Simulation summary

Task: estimate the r²SCAN result for the neutral Cu_Ge defect in Cu2GeSTe2 (No. 8) (cell size N_atoms = 30).
Answer: density of states within about 0.4 eV of the Fermi level 0.432 states/eV per atom

Task: estimate the GGA-PBEsol result for the F_O defect in anti-CdI2-type Ti2O (1 of 9 replaced).
Answer: density of states within about 0.4 eV of the Fermi level 0.456 states/eV per atom

Q: What does HSEsol give for the Au_Cu defect in CuSr2Ba2 (No. 123) (with 12.5% gold)?
A: The density of states within about 0.4 eV of the Fermi level is 0.870 states/eV per atom.

Task: estimate the r²SCAN+D3(BJ) result for a neutral Ge-on-Au antisite (next to 1 Au and 2 Ge) in Ba2Au3Ge (Pmm2) (24-atom cell).
Answer: density of states within about 0.4 eV of the Fermi level 0.474 states/eV per atom

Q: What does BEEF-vdW give for the Pb_Sb defect in RuZr5Sb3 (No. 193) (1 of 12 replaced)?
A: The density of states within about 0.4 eV of the Fermi level is 0.720 states/eV per atom.

Task: estimate the GFN1-xTB (tight binding) result for the neutral Nb_W defect (site 3 of 3) in W3NbS5Se3 (No. 156) (cell size N_atoms = 36).
Answer: density of states within about 0.4 eV of the Fermi level 0.445 states/eV per atom

Task: estimate the r²SCAN result for TiWSi4 (C2/m).
Answer: density of states within about 0.4 eV of the Fermi level 0.394 states/eV per atom

Task: estimate the HSE06+D3(BJ) result for the Pt_Ta defect (13-fold site) in Ta2Se (No. 129) (1 of 16 replaced).
Answer: density of states within about 0.4 eV of the Fermi level 0.369 states/eV per atom

Task: estimate the HSE12s result for the neutral V_Al defect (site 5 of 5) in Al9NiMo2 (No. 1) (cell size N_atoms = 36) (remark: doubtful: the average over energy may be far from the value at the Fermi level itself, and can even change the other way).
Answer: density of states within about 0.4 eV of the Fermi level 0.371 states/eV per atom

Q: What does LDA give for the neutral N_i defect in SnY2CaN (No. 123) (cell size N_atoms = 30)?
A: The density of states within about 0.4 eV of the Fermi level is 0.373 states/eV per atom.

Q: What does AM05 give for Pt3B (No. 182)?
A: The density of states within about 0.4 eV of the Fermi level is 0.424 states/eV per atom.

Task: estimate the HSE06 result for Cd substituting for Al (site 1 of 3) in Ru7CuAl6 (P4/mmm) (8.33% Cd).
Answer: density of states within about 0.4 eV of the Fermi level 0.700 states/eV per atom

Q: What does HSE06 give for ZrTl2Ga (Fmmm)?
A: The density of states within about 0.4 eV of the Fermi level is 0.288 states/eV per atom.

Task: estimate the GGA-PBEsol result for Ag substituting for Ni in Ti2Ni (Fd-3m) (1 in 8).
Answer: density of states within about 0.4 eV of the Fermi level 1.438 states/eV per atom

Q: What does SCAN+rVV10 give for the neutral Rh_Sc defect in RhScLaSi2 (No. 119) (cell size N_atoms = 25)?
A: The density of states within about 0.4 eV of the Fermi level is 0.397 states/eV per atom.

Q: What does LDA give for the neutral V_Rh defect (site 3 of 3) in Rh3Ir2 (No. 2) (cell size N_atoms = 30)?
A: The density of states within about 0.4 eV of the Fermi level is 1.184 states/eV per atom.

Q: What does BEEF-vdW give for CdNi4Lu (No. 216)?
A: The density of states within about 0.4 eV of the Fermi level is 0.933 states/eV per atom.

Task: estimate the GGA-PBEsol result for the Au_Zn defect in ZnPdY (No. 157) (1 of 9 replaced).
Answer: density of states within about 0.4 eV of the Fermi level 0.636 states/eV per atom

Task: estimate the TM result for the neutral V_S defect (site 2 of 4) in SnTi2TaS8 (No. 12) (cell size N_atoms = 24).
Answer: density of states within about 0.4 eV of the Fermi level 0.563 states/eV per atom

Task: estimate the r²SCAN result for Zn4Cu7Ni (No. 2).
Answer: density of states within about 0.4 eV of the Fermi level 0.322 states/eV per atom

Task: estimate the LDA result for the Br_Te defect in CdCu2GeSe2Te2 (No. 42) (1 of 8 replaced).
Answer: density of states within about 0.4 eV of the Fermi level 0.285 states/eV per atom

Q: What does HSE06 give for the Au_Ru defect in RuTa2 (No. 164) (1 of 12 replaced)?
A: The density of states within about 0.4 eV of the Fermi level is 0.359 states/eV per atom.

Q: What does HSE06 give for a substitutional vanadium impurity at the Ti site (site 1 of 2) in Al3Ti (No. 139) (with 12.5% vanadium)?
A: The density of states within about 0.4 eV of the Fermi level is 0.283 states/eV per atom.

Task: estimate the GGA-PBEsol result for Mg14ZrNi (P-6m2).
Answer: density of states within about 0.4 eV of the Fermi level 0.498 states/eV per atom